Calculations on a Zn atom (neighbours O at 2.09, 2.11, 2.11 and 2.28 Å; H at 1.61 Å; nearest metal Zn at 2.75 Å; 1.61 Å from the defect) at interstitial H (charge -1; as H on metal; nearest metals Zn at 1.6 Å, Zn at 1.8 Å, In at 2.7 Å, In at 2.7 Å and Zn at 3.2 Å) in amorphous InGaZnO4 with LAK on r2SCAN geometries (remark: such values missed their lab check; a learned potential made the glass; usually not the lowest form at this charge; includes a lasting rearrangement of the glass) yield a zinc-67 quadrupolar coupling C_Q of -12.9 MHz and an electric field gradient asymmetry parameter of 0.60.